Simulation summary

When Na5Fe3O8 (space group C2/m) is calculated with DFT-r2SCAN, the calculated band-gap energy is 0.30 eV.

We ran DFT-r2SCAN on HfRh2B2 (space group Cc) and found that its incompressibility is 247 GPa.

We ran DFT-r2SCAN on EuTa2NbO6 (space group Immm) and found that its atomic volume is 12.4 Å^3/atom.

When CoICl (space group Pna21) is calculated with a study of an altermagnet's splitting in HSE06 (with r2SCAN's k-mesh correction) (remark: from a coarse k-mesh), the average altermagnetic spin splitting (HSE06) is 0.031 eV.